Calculated properties

* Au4ZrS4 [I-42m]: r²SCAN formation energy -0.37 eV/atom
* Rh₅RuAl₆ [Cmmm]: PBEsol formation energy -1.05 eV/atom
* Zr₄Pd₃Au [Pm]: WC (remark: doubtful: it includes the strain energy of another functional's geometry) formation energy -0.64 eV/atom
* Ga₂PSb [P3m1], P3m1 order with 38% unlike pairs: r2SCAN+D3(BJ) (remark: doubtful: it includes the strain energy of another functional's geometry) formation energy -0.26 eV/atom
* Cd₂La₃YO₈ [Amm2]: LDA formation energy -2.70 eV/atom
* CsRbZnH₄ [Cmcm]: PBEsol formation energy -0.14 eV/atom
* TiAg₂Al₄ [R3̄m]: PBEsol formation energy -0.16 eV/atom
* NbTi6Mo [P4/mmm]: SevenNet-l3i5 (machine-learned potential) formation energy -0.06 eV/atom
* RhPt₅ [Cmmm]: LDA (remark: doubtful: it includes the strain energy of another functional's geometry) formation energy 0.02 eV/atom
* K₇Ag₅Sb₄O₁₆ [P2]: HSE06 (remark: doubtful: it includes the strain energy of another functional's geometry) formation energy -1.20 eV/atom
* C₁₈H₁₀Cl₂As₂O₄ [P2₁/c]: optB86b-vdW (remark: doubtful: it includes the strain energy of another functional's geometry) formation energy -0.12 eV/atom
* Ti₃Te₄ [C2/m]: r2SCAN-L (remark: doubtful: it includes the strain energy of another functional's geometry) formation energy -0.79 eV/atom
* Sn₃Mg₂SeTe₄ [R3m]: PBEsol formation energy -0.52 eV/atom
* PdCo₂Si₄ [R3̄m]: PBEsol formation energy -0.52 eV/atom
* WTiSe₄ [Cmmm]: PET-MAD-S 1.6 (machine-learned potential) formation energy -0.65 eV/atom
* MgCdZn₄Te₆ [P3m1]: SCAN (remark: doubtful: it includes the strain energy of another functional's geometry) formation energy -0.54 eV/atom